Relaxed structures from a DFT study of Fe on In's site near the interface of amorphous HfO2 on amorphous In3GaZn2O8

They can include metastable forms and reference structures, such as a clean host or a free molecule. Learned potentials proposed many of the starting structures, and made any amorphous part.

A periodic cell (FeGa10Hf40In29O160Zn20, charge +1), relaxed in r2SCAN:
260
Lattice="11 0 0 0 11 0 0 0 26.6804" pbc="T T T"
In 1.69 9.106 0.167
O 4.149 5.672 0.353
Fe 9.673 1.394 0.511
O 4.791 0.115 0.598
O 3.472 8.239 0.735
Ga 0.483 3.776 0.851
O 10.374 5.268 0.901
O 0.524 7.514 0.976
O 0.547 1.913 1.062
Zn 4.885 1.937 1.194
O 6.932 5.301 1.42
Zn 6.905 7.351 1.411
O 7.483 9.775 1.404
O 8.852 7.348 1.555
In 9.585 9.396 1.723
In 4.869 9.504 1.906
O 0.688 9.979 1.861
Zn 7.245 0.568 2.093
O 9.348 0.633 2.101
In 3.723 6.519 2.137
In 1.767 0.807 2.24
Ga 0.648 6.243 2.317
O 1.344 4.433 2.435
In 8.792 5.262 2.376
O 3.441 2.087 2.544
O 6.452 2.334 2.466
Zn 5.833 4.133 2.457
O 5.413 7.608 2.784
O 9.31 3.317 2.94
O 3.077 10.266 3.018
O 2.062 7.054 3.232
O 5.818 10.728 3.439
O 4.487 4.981 3.482
Zn 2.997 3.67 3.559
O 10.43 6.054 3.697
In 1.496 8.993 3.663
O 10.171 9.212 3.845
Zn 4.235 0.733 3.852
Zn 7.814 2.527 3.918
O 0.705 1.502 4.075
In 0.007 3.767 4.133
O 7.832 5.681 4.273
In 10.049 0.276 4.432
In 5.777 6.608 4.712
In 9.19 7.484 4.698
O 8.089 0.732 4.797
O 7.238 8.149 4.92
O 1.886 3.79 5.162
In 6.648 10.034 5.26
O 3.542 1.431 5.443
O 7.091 3.133 5.657
O 3.854 6.947 5.669
O 1.808 9.116 5.688
O 9.81 3.824 5.78
Ga 8.07 4.722 5.911
In 1.591 1.593 6.162
O 4.719 9.802 6.253
O 10.821 0.249 6.416
In 2.67 5.343 6.376
O 6.277 5.511 6.409
Ga 3.374 8.52 6.512
O 9.884 8.081 6.554
Ga 4.242 0.489 6.889
In 7.676 1.488 6.904
Zn 5.518 3.613 6.927
Zn 0.342 9.32 6.93
O 7.486 10.432 7.137
O 5.597 1.612 7.391
O 8.763 5.452 7.507
O 1.019 5.682 7.515
O 3.841 4.237 7.604
In 10.58 4.136 7.754
O 2.706 0.439 7.854
O 0.872 2.423 7.971
Ga 9.145 7.198 7.952
O 9.091 2.377 8.086
Zn 6.444 6.092 8.22
O 2.905 8.177 8.264
In 10.411 0.695 8.523
O 7.526 7.673 8.748
O 6.364 4.107 8.831
O 0.526 9.849 8.817
Zn 1.492 6.848 9.021
In 7.05 9.79 9.071
O 10.407 7.105 9.298
Zn 5.438 1.371 9.406
Zn 2.18 2.027 9.363
In 2.675 9.899 9.479
In 4.364 4.515 9.645
O 4.964 10.441 9.566
O 7.299 1.194 9.701
O 9.096 10.089 9.696
In 8.039 3.379 9.769
O 10.053 4.309 9.829
O 4.028 2.49 9.924
O 5.322 6.469 9.856
Ga 10.533 8.88 10.245
O 2.681 5.734 10.258
O 10.47 1.266 10.504
O 2.342 0.521 10.734
O 1.343 8.111 10.693
Ga 9.809 5.983 10.8
In 7.043 7.155 11.022
In 3.813 7.272 11.112
O 6.661 9.182 11.148
In 8.579 0.591 11.236
O 1.688 3.024 11.214
O 8.018 5.326 11.178
O 9.177 7.733 11.354
In 10.636 3.086 11.605
O 3.558 9.222 11.605
Ga 5.162 10.192 11.555
Zn 0.794 0.436 11.833
O 8.523 2.728 11.764
In 3.59 1.964 11.96
O 4.095 4.141 12.086
In 2.061 4.858 12.119
O 10.828 9.755 12.085
O 5.457 0.93 12.25
O 10.898 5.304 12.183
O 5.43 6.835 12.568
In 1.381 8.415 12.788
Zn 8.073 4.262 12.888
O 8.101 10.75 13.035
In 9.166 8.851 13.13
O 10.848 1.544 13.153
O 2.619 6.656 13.204
Ga 5.033 5.161 13.261
O 2.642 1.026 13.6
O 5.228 9.888 13.698
O 6.425 4.122 13.793
O 10.749 7.562 13.884
O 1.249 3.977 13.968
Zn 5.895 8.093 14.047
O 7.751 7.752 14.091
Hf 6.397 0.428 14.227
O 9.224 4.638 14.396
Hf 10.998 5.642 14.378
Zn 3.411 10.401 14.391
Zn 9.806 0.741 14.67
Hf 1.201 2.074 14.688
O 2.259 8.811 14.713
O 4.351 5.323 15
O 5.218 1.941 15.084
Hf 3.18 7.015 15.341
O 0.537 0 15.399
O 8.129 0.371 15.407
Zn 8.294 6.733 15.569
O 10.431 2.44 15.66
O 4.913 8.021 15.727
Hf 5.843 3.897 15.756
O 1.513 5.959 15.837
O 2.488 2.374 16.238
O 5.88 10.774 16.213
O 7.509 2.779 16.34
O 10.012 5.969 16.264
Hf 9.252 3.885 16.402
O 7 5.426 16.38
O 3.177 10.692 16.385
Hf 1.363 9.762 16.676
Hf 4.374 1.233 16.838
O 7.647 7.931 17.072
Hf 7.841 0.894 17.313
O 2.556 7.824 17.32
O 10.849 8.273 17.333
Hf 5.858 8.962 17.297
O 4.693 3.419 17.362
O 0.148 4.1 17.579
Hf 0.636 6.384 17.653
O 9.575 10.669 17.653
Hf 2.008 3.272 17.931
O 8.647 4.617 18.206
O 5.961 1.287 18.306
O 9.225 2.029 18.314
Hf 9.094 8.801 18.308
Hf 7.093 5.988 18.359
O 5.312 7.299 18.404
O 7.296 10.065 18.506
O 1.383 10.608 18.53
O 3.378 1.855 18.702
O 2.203 5.153 18.718
O 4.66 9.778 18.81
O 0.873 2.087 19.095
Hf 3.523 8.044 19.205
Hf 10.502 0.501 19.306
Hf 5.208 2.982 19.436
Hf 10.07 3.625 19.429
O 6.077 4.742 19.433
O 10.679 5.819 19.506
O 8.364 7.165 19.477
O 1.464 7.664 19.727
O 10.147 9.385 19.917
Hf 2.588 0.571 20.119
Hf 6.202 10.98 20.15
O 6.788 2.221 20.498
Hf 1.521 5.718 20.629
O 3.668 6.605 20.622
O 9.891 1.911 20.746
O 8.694 4.436 20.707
O 4.527 1.031 20.796
O 2.939 9.572 20.77
O 0.725 0.085 21.044
O 7.956 10.803 21.039
O 4.267 3.673 21.134
O 0.491 3.961 21.061
Hf 9.289 6.298 21.131
Hf 0.738 8.993 21.191
O 2.278 1.906 21.709
O 5.805 9.583 21.708
Hf 7.463 3.408 21.936
O 0.109 6.919 21.879
Hf 0.321 2.107 22.149
O 7.965 7.524 22.068
Hf 4.384 5.497 22.194
O 6.384 5.094 22.431
O 2.276 5.586 22.506
Hf 7.875 9.489 22.488
Hf 4.068 2.182 22.684
Hf 3.991 9.182 22.672
O 10.05 9.285 22.659
O 1.967 8.537 22.85
O 8.857 5.305 23.027
O 3.965 0.124 23.223
O 6.13 2.222 23.165
O 8.836 2.55 23.219
O 4.776 7.309 23.238
O 4.034 4.062 23.647
O 0.526 0.607 23.779
Hf 7.238 6.493 23.797
Hf 1.32 6.813 23.781
O 0.323 3.157 23.918
O 8.466 10.775 24.13
O 7.15 8.517 24.288
Hf 10.413 10.067 24.448
Hf 9.591 4.184 24.541
Hf 7.473 1.644 24.576
O 3.123 1.975 24.742
O 3.843 9.177 24.838
O 10.919 5.811 24.871
O 6.072 0.172 25.032
O 2.788 6.296 25.021
O 5.759 5.843 25.088
O 0.515 8.397 25.15
Hf 4.016 0.155 25.311
O 7.764 3.516 25.266
Hf 1.072 1.798 25.44
O 8.43 6.117 25.447
Hf 3.606 4.247 25.596
Hf 4.469 7.336 25.593
Hf 7.291 9.783 25.953
O 10.551 0.374 26.093
O 9.262 9.021 26.118
O 10.145 2.901 26.219
O 2.168 0.085 26.266
O 1.831 3.652 26.266
Zn 6.593 4.566 26.336
Hf 10.026 7.029 26.29
O 8.033 0.947 26.54
O 5.079 3.198 26.473
O 5.981 8.338 26.673

A periodic cell (FeGa10Hf40In29O160Zn20, charge +2, net moment 1 μB), relaxed in r2SCAN:
260
Lattice="11 0 0 0 11 0 0 0 26.6804" pbc="T T T"
O 8.191 1.236 0.026
In 1.754 9.118 0.23
O 4.181 5.66 0.352
O 4.625 0.106 0.628
Fe 9.761 1.55 0.715
Ga 0.574 3.845 0.806
O 3.542 8.24 0.751
O 10.388 5.277 0.87
O 0.527 7.553 1.038
Zn 4.924 1.92 1.168
O 7.373 9.8 1.349
O 0.445 2.055 1.373
O 6.966 5.277 1.411
Zn 6.917 7.323 1.398
O 8.861 7.363 1.598
In 9.626 9.385 1.754
O 0.781 10.008 1.91
In 4.923 9.529 1.952
In 3.757 6.52 2.134
Zn 7.307 0.539 2.19
O 9.369 0.453 2.239
In 1.81 0.824 2.292
O 1.41 4.504 2.404
In 8.829 5.24 2.359
Ga 0.698 6.288 2.374
O 3.467 2.115 2.531
O 6.432 2.294 2.504
Zn 5.881 4.114 2.471
O 5.452 7.61 2.776
O 9.307 3.245 2.851
O 3.144 10.289 3.096
O 2.126 7.084 3.269
Zn 3.026 3.705 3.537
O 4.534 4.992 3.48
O 5.868 10.724 3.495
O 10.453 5.997 3.699
In 1.579 9.018 3.746
Zn 4.315 0.798 3.846
Zn 7.842 2.494 3.924
O 10.27 9.15 3.876
O 0.732 1.478 4.131
In 0.028 3.696 4.073
O 7.851 5.647 4.239
In 10.067 0.227 4.433
In 5.8 6.588 4.702
In 9.226 7.448 4.689
O 8.115 0.709 4.834
O 7.274 8.116 4.926
O 1.898 3.785 5.126
In 6.683 9.994 5.306
O 3.58 1.439 5.444
O 7.102 3.101 5.639
O 9.819 3.776 5.724
O 3.903 6.914 5.737
O 1.876 9.051 5.791
Ga 8.086 4.689 5.872
In 1.618 1.585 6.163
O 4.764 9.765 6.318
O 10.844 0.208 6.43
In 2.684 5.304 6.366
O 6.302 5.466 6.377
O 9.902 8.061 6.549
Ga 3.445 8.468 6.611
Ga 4.273 0.475 6.869
In 7.704 1.468 6.897
Zn 5.529 3.579 6.898
Zn 0.346 9.295 6.937
O 7.538 10.409 7.163
O 5.63 1.582 7.39
O 8.781 5.435 7.462
O 1.02 5.653 7.488
O 3.852 4.187 7.589
In 10.567 4.106 7.723
O 2.73 0.447 7.828
Ga 9.15 7.182 7.936
O 0.88 2.415 7.959
O 9.11 2.357 8.085
Zn 6.514 6.045 8.175
O 3.03 8.136 8.419
In 10.424 0.666 8.52
O 7.544 7.653 8.742
O 6.397 4.061 8.81
O 0.569 9.812 8.838
Zn 1.426 6.766 9.023
In 7.082 9.768 9.082
O 10.401 7.076 9.286
Zn 5.465 1.348 9.396
Zn 2.167 2.094 9.374
In 2.691 9.994 9.436
In 4.408 4.476 9.624
O 4.976 10.421 9.571
O 7.322 1.156 9.714
O 9.132 10.069 9.7
In 8.054 3.34 9.777
O 10.046 4.295 9.816
O 5.377 6.422 9.766
O 4.048 2.464 9.909
O 2.711 5.689 10.212
Ga 10.549 8.838 10.246
O 10.484 1.263 10.497
O 2.338 0.555 10.731
In 3.791 7.408 10.663
O 1.326 7.981 10.72
Ga 9.796 5.954 10.802
In 7.019 7.122 11.037
In 8.605 0.564 11.243
O 1.694 3.037 11.191
O 8.007 5.301 11.202
O 6.674 9.166 11.156
O 9.169 7.705 11.33
In 10.648 3.087 11.614
O 3.54 9.207 11.567
Ga 5.16 10.172 11.559
Zn 0.782 0.395 11.8
O 8.535 2.701 11.775
In 3.61 1.971 11.941
O 4.093 4.118 12.085
In 2.079 4.87 12.09
O 10.841 9.712 12.073
O 5.473 0.928 12.237
O 10.892 5.273 12.18
O 5.275 6.858 12.459
In 1.352 8.332 12.788
Zn 8.096 4.232 12.912
O 10.834 1.511 13.139
In 9.141 8.792 13.108
O 8.178 10.743 13.078
Ga 5.02 5.196 13.219
O 2.276 6.499 13.441
O 2.664 0.991 13.561
O 5.226 9.889 13.662
O 6.428 4.183 13.782
O 1.235 3.874 13.943
O 10.677 7.533 13.918
O 7.676 7.678 14.007
Zn 5.816 8.054 13.955
Hf 6.359 0.463 14.218
O 9.327 4.475 14.405
Hf 0.077 5.61 14.39
Zn 3.416 10.339 14.357
Zn 9.722 0.647 14.537
Hf 1.253 1.976 14.627
O 2.214 8.805 14.694
O 4.346 5.359 14.975
O 5.19 1.974 15.065
O 0.443 0.047 15.416
O 8.064 0.463 15.411
Hf 3.097 6.989 15.377
Zn 8.306 6.811 15.55
O 10.319 2.465 15.557
Hf 5.802 3.929 15.737
O 4.856 8.021 15.656
O 1.506 5.847 15.943
O 2.424 2.387 16.219
O 9.983 5.997 16.237
O 5.823 10.802 16.17
O 3.089 10.755 16.294
O 7.438 2.819 16.387
O 7.058 5.419 16.355
Hf 9.155 3.966 16.478
Hf 1.345 9.766 16.673
Hf 4.322 1.251 16.836
O 7.605 7.97 17.035
Hf 5.773 8.97 17.189
Hf 7.764 0.942 17.319
O 4.632 3.438 17.317
O 2.464 7.869 17.299
O 10.772 8.326 17.374
O 0.084 4.086 17.558
Hf 0.621 6.465 17.684
O 9.453 10.704 17.676
Hf 1.983 3.337 17.896
O 9.263 2.115 18.171
O 5.904 1.293 18.307
O 8.6 4.688 18.262
Hf 7.038 6.058 18.333
Hf 9.005 8.831 18.339
O 5.277 7.398 18.405
O 4.473 9.91 18.537
O 7.196 10.048 18.52
O 1.276 10.678 18.481
O 3.337 1.91 18.676
O 2.153 5.18 18.729
O 0.876 2.149 19.126
Hf 10.472 0.566 19.231
O 5.955 4.834 19.336
Hf 5.207 3.019 19.423
Hf 10.047 3.67 19.431
Hf 3.579 8.158 19.369
O 10.663 5.854 19.499
O 8.321 7.192 19.48
O 1.456 7.71 19.729
O 9.99 9.478 20.003
Hf 5.877 10.721 20.04
Hf 2.478 0.691 20.101
O 6.793 2.412 20.478
Hf 1.511 5.759 20.638
O 3.6 6.577 20.644
O 4.475 1.028 20.745
O 9.785 1.933 20.676
O 8.691 4.47 20.727
O 2.697 9.709 20.735
O 5.074 9.054 20.932
O 0.607 0.179 21.015
O 4.253 3.664 21.132
O 0.449 3.979 21.057
Hf 9.282 6.315 21.12
Hf 0.699 9.062 21.174
O 7.322 10.652 21.392
O 2.257 1.903 21.766
O 0.09 6.959 21.878
Hf 7.487 3.422 21.971
Hf 0.254 2.13 22.111
O 8.004 7.557 22.079
Hf 4.377 5.473 22.193
O 6.389 5.119 22.399
O 2.253 5.587 22.521
Hf 3.905 9.12 22.614
Hf 8.176 9.469 22.625
Hf 4.109 2.147 22.665
O 1.954 8.545 22.825
O 10.191 9.359 22.783
O 8.856 5.318 23.047
O 4.193 0.043 23.175
O 6.188 2.246 23.231
O 8.933 2.516 23.224
O 4.772 7.312 23.246
O 4.041 4.037 23.626
O 0.518 0.655 23.755
O 0.421 3.213 23.849
Hf 7.234 6.495 23.786
Hf 1.325 6.818 23.794
O 7.183 8.578 24.204
O 8.567 10.803 24.296
Hf 9.689 4.172 24.509
Hf 7.538 1.683 24.632
Hf 10.527 10.144 24.641
O 3.188 1.908 24.66
O 3.834 9.155 24.848
O 10.93 5.825 24.882
O 5.738 5.785 25.043
O 2.784 6.268 25.027
O 6.163 0.229 25.221
O 0.562 8.4 25.206
Hf 4.053 0.118 25.294
Hf 1.101 1.82 25.349
O 7.862 3.571 25.25
O 8.409 6.255 25.453
Hf 3.698 4.235 25.587
Hf 4.465 7.318 25.58
Hf 7.318 9.716 25.957
O 2.137 0.064 26.138
O 10.331 2.913 26.139
O 10.638 0.455 26.223
O 9.312 9.053 26.199
O 1.956 3.562 26.299
Zn 6.651 4.585 26.318
Hf 10.048 7.031 26.321
O 5.167 3.17 26.437
O 6.064 8.22 26.56

A periodic cell (FeGa10Hf40In29O160Zn20, charge +2, net moment 1 μB), relaxed in r2SCAN:
260
Lattice="11 0 0 0 11 0 0 0 26.6804" pbc="T T T"
O 8.192 1.272 0.046
In 1.752 9.115 0.235
O 4.178 5.653 0.353
O 4.534 0.117 0.634
Fe 9.767 1.564 0.724
O 3.544 8.242 0.745
Ga 0.586 3.844 0.808
O 10.41 5.293 0.882
O 0.486 7.596 1.065
Zn 4.916 1.919 1.166
O 7.326 9.812 1.333
O 0.468 2.048 1.365
O 6.966 5.271 1.411
Zn 6.91 7.32 1.404
O 8.848 7.366 1.608
In 9.65 9.375 1.749
In 4.93 9.544 1.95
O 0.807 10.03 1.916
In 3.76 6.524 2.13
O 9.373 0.436 2.236
Zn 7.317 0.546 2.176
In 1.822 0.838 2.334
O 1.414 4.507 2.407
In 8.828 5.238 2.357
Ga 0.688 6.292 2.367
O 3.477 2.13 2.548
O 6.429 2.292 2.503
Zn 5.88 4.111 2.474
O 9.312 3.238 2.838
O 5.448 7.618 2.777
O 3.159 10.294 3.124
O 2.122 7.085 3.256
Zn 3.027 3.722 3.545
O 4.54 5.001 3.483
O 5.878 10.734 3.498
O 10.452 5.992 3.701
In 1.592 9.019 3.749
Zn 4.334 0.812 3.857
Zn 7.845 2.491 3.92
O 10.281 9.146 3.873
O 0.725 1.488 4.142
In 0.027 3.704 4.075
O 7.849 5.644 4.236
In 10.068 0.22 4.434
In 5.798 6.589 4.701
In 9.225 7.448 4.685
O 8.12 0.711 4.836
O 7.274 8.114 4.926
O 1.896 3.791 5.131
In 6.684 9.994 5.306
O 3.579 1.444 5.451
O 7.098 3.1 5.634
O 9.813 3.773 5.722
O 3.901 6.914 5.739
O 1.875 9.044 5.796
Ga 8.081 4.688 5.87
In 1.617 1.587 6.17
O 4.765 9.764 6.322
O 10.845 0.205 6.432
In 2.682 5.307 6.373
O 6.299 5.465 6.376
O 9.898 8.06 6.546
Ga 3.446 8.468 6.615
Ga 4.272 0.474 6.872
In 7.704 1.469 6.894
Zn 5.526 3.577 6.897
Zn 0.344 9.291 6.938
O 7.539 10.409 7.162
O 5.63 1.581 7.391
O 8.778 5.434 7.46
O 1.015 5.652 7.491
O 3.851 4.187 7.592
In 10.562 4.104 7.723
O 2.728 0.447 7.83
Ga 9.146 7.181 7.933
O 0.876 2.415 7.962
O 9.108 2.355 8.085
Zn 6.513 6.042 8.174
O 3.031 8.134 8.424
In 10.421 0.662 8.521
O 7.54 7.652 8.74
O 6.396 4.058 8.81
O 0.567 9.809 8.84
Zn 1.42 6.762 9.027
In 7.08 9.767 9.08
O 10.395 7.074 9.285
Zn 5.464 1.347 9.397
Zn 2.163 2.093 9.377
In 2.688 9.994 9.437
In 4.407 4.472 9.627
O 4.974 10.421 9.57
O 7.32 1.154 9.715
O 9.13 10.066 9.7
In 8.052 3.337 9.778
O 10.043 4.293 9.816
O 5.375 6.418 9.766
O 4.046 2.462 9.91
O 2.709 5.686 10.212
Ga 10.545 8.836 10.247
O 10.482 1.26 10.497
O 2.335 0.553 10.733
In 3.789 7.407 10.658
O 1.32 7.975 10.721
Ga 9.793 5.952 10.802
In 7.016 7.12 11.037
In 8.603 0.562 11.244
O 1.691 3.035 11.192
O 8.004 5.298 11.202
O 6.67 9.164 11.154
O 9.166 7.703 11.331
In 10.645 3.085 11.615
O 3.536 9.204 11.564
Ga 5.157 10.17 11.558
Zn 0.779 0.392 11.801
O 8.532 2.698 11.776
In 3.608 1.968 11.942
O 4.09 4.116 12.085
In 2.076 4.869 12.09
O 10.838 9.709 12.074
O 5.47 0.924 12.236
O 10.889 5.271 12.18
O 5.272 6.855 12.459
In 1.349 8.327 12.788
Zn 8.093 4.231 12.912
O 10.83 1.507 13.139
In 9.138 8.789 13.11
O 8.174 10.739 13.077
Ga 5.018 5.194 13.219
O 2.273 6.495 13.441
O 2.661 0.988 13.561
O 5.222 9.884 13.66
O 6.424 4.179 13.781
O 1.231 3.87 13.943
O 10.674 7.53 13.919
O 7.673 7.676 14.008
Zn 5.813 8.05 13.954
Hf 6.356 0.458 14.218
O 9.323 4.472 14.405
Hf 0.074 5.606 14.39
Zn 3.413 10.335 14.357
Zn 9.719 0.643 14.538
Hf 1.25 1.973 14.628
O 2.211 8.801 14.694
O 4.344 5.354 14.975
O 5.187 1.968 15.063
O 0.44 0.042 15.415
O 8.061 0.455 15.411
Hf 3.095 6.984 15.377
O 10.316 2.46 15.558
Zn 8.304 6.806 15.55
Hf 5.799 3.923 15.735
O 4.853 8.017 15.656
O 1.503 5.843 15.943
O 2.421 2.383 16.219
O 9.979 5.993 16.238
O 5.819 10.796 16.168
O 3.085 10.751 16.293
O 7.435 2.812 16.385
O 7.057 5.412 16.355
Hf 9.151 3.961 16.479
Hf 1.341 9.761 16.672
Hf 4.319 1.245 16.835
O 7.603 7.964 17.036
Hf 5.771 8.965 17.189
Hf 7.763 0.935 17.319
O 4.632 3.432 17.316
O 2.461 7.865 17.299
O 10.769 8.321 17.375
O 0.081 4.08 17.558
Hf 0.617 6.46 17.684
O 9.451 10.696 17.677
Hf 1.98 3.332 17.897
O 9.261 2.108 18.17
O 5.903 1.287 18.305
O 8.595 4.681 18.263
Hf 7.033 6.052 18.333
Hf 9.002 8.823 18.342
O 5.274 7.392 18.403
O 4.471 9.905 18.536
O 7.194 10.042 18.52
O 1.274 10.672 18.479
O 3.335 1.904 18.675
O 2.149 5.174 18.728
O 0.872 2.143 19.127
Hf 10.47 0.559 19.23
O 5.952 4.827 19.337
Hf 5.205 3.011 19.421
Hf 10.043 3.664 19.431
Hf 3.575 8.153 19.366
O 10.658 5.849 19.498
O 8.317 7.184 19.48
O 1.452 7.705 19.729
O 9.987 9.47 20.008
Hf 5.877 10.715 20.041
Hf 2.477 0.683 20.1
O 6.789 2.4 20.48
Hf 1.507 5.753 20.637
O 3.597 6.572 20.64
O 4.473 1.021 20.742
O 9.78 1.926 20.674
O 8.689 4.461 20.73
O 2.695 9.702 20.735
O 5.075 9.047 20.928
O 0.605 0.172 21.012
O 4.248 3.654 21.127
O 0.445 3.976 21.055
Hf 9.28 6.308 21.12
Hf 0.698 9.056 21.178
O 7.324 10.646 21.392
O 2.254 1.895 21.765
O 0.087 6.954 21.879
Hf 7.486 3.409 21.972
Hf 0.248 2.122 22.108
O 8.006 7.554 22.077
Hf 4.376 5.464 22.185
O 6.388 5.107 22.394
O 2.252 5.582 22.519
Hf 3.91 9.108 22.613
Hf 8.183 9.466 22.625
Hf 4.106 2.139 22.661
O 1.958 8.537 22.828
O 10.197 9.356 22.793
O 8.852 5.317 23.049
O 4.193 0.036 23.169
O 6.187 2.232 23.237
O 8.931 2.507 23.227
O 4.783 7.295 23.237
O 4.039 4.029 23.619
O 0.488 0.667 23.742
O 0.42 3.213 23.846
Hf 7.224 6.49 23.779
Hf 1.32 6.81 23.794
O 7.173 8.575 24.19
O 8.564 10.797 24.307
Hf 9.688 4.164 24.503
Hf 7.533 1.678 24.644
O 3.185 1.906 24.66
Hf 10.537 10.146 24.65
O 3.861 9.14 24.833
O 10.925 5.816 24.886
O 5.731 5.767 25.038
O 2.782 6.262 25.025
O 7.862 3.573 25.244
O 0.55 8.381 25.208
Hf 4.039 0.108 25.283
O 6.159 0.225 25.255
Hf 1.095 1.822 25.339
O 8.4 6.269 25.453
Hf 3.705 4.228 25.581
Hf 4.466 7.307 25.577
Hf 7.315 9.696 25.947
O 2.088 0.005 26.025
O 10.335 2.929 26.149
O 10.622 0.469 26.224
O 9.312 9.057 26.209
O 1.962 3.558 26.294
Zn 6.652 4.581 26.319
Hf 10.043 7.029 26.315
O 5.173 3.162 26.433
O 6.071 8.192 26.547
